Computed values

Crystal	Space group	System	Functional	Remark	Result
Ga₂O₇Si₂ (110)	C2/m, #12	4.8 Å thick film	HSE06	-	surface energy γ 0.5 J/m^2
Cd₆S₄Se₃Zn	R3m, #160	Sb on the S site (Sb_S) (site 3 of 4), 1 out of 12	AM05	doubtful: it includes the strain energy of another functional's geometry	substitutional energy 2.8 eV
ZrTa2MoS8	Pmm2	-	r²SCAN+rVV10	-	lattice parameter along the a axis 3.340 angstrom; lattice constant b 12.35 angstrom; c-axis lattice parameter 5.824 angstrom
Ru₂SnU₂	P4/mbm, #127	Zn on the Sn site (Zn_Sn), 1 out of 6	r²SCAN	-	density of states N(E) averaged over approximately EF ± 0.4 eV 1.661 states/eV per atom
In₃Ni₂Sn	Pn3̄m, #224	-	LDA	doubtful: it includes the strain energy of another functional's geometry	formation energy referenced to the Fm3̄m phases of NiSn₂ and NiIn₂ -12.79 meV atom⁻¹
CoFe₂Ni	Pmmm, #47	-	MACE-MPA-0 (machine-learned potential)	-	volume per atom 11 Å³ per atom
W4Mo3	R3m	(11-20) surface, 11.1 Å film	GGA-PBEsol	-	density of states N(E) averaged over approximately EF ± 0.2 eV 0.764 states/eV per atom
BaHO₂V	Pmmm, #47	F on the O site (F_O), 1 out of 12	HSE06	-	density of states N(E) averaged over approximately EF ± 0.4 eV 0.058 states/eV per atom; spin polarization near EF 99.68 %; net spin magnetization integrated over the cell 13 μB; maximum spin magnetic moment on a single atom 1.686 μB
In3Sn	Pm-3m	-	r²SCAN	-	volume per atom 27 Å³ per atom
N₃Y₂Zr	I4/mmm, #139	Sc on the Y site (Sc_Y), 1 out of 10	r²SCAN+SOC	-	density of states N(E) averaged over approximately EF ± 0.4 eV 0.184 states/eV per atom
C₃Ta₄V₂	P3m1, #156	neutral Ta vacancy defect (Va_Ta) (site 2 of 4), supercell size: 36 atoms, reference: pure elements	SevenNet-0 (machine-learned potential)	-	formation energy E_f 3.8 eV
S₆Sn₂Ta	C2/m, #12	2D form, 1L	r²SCAN	-	density of states N(E) averaged over approximately EF ± 0.2 eV 0.171 states/eV per atom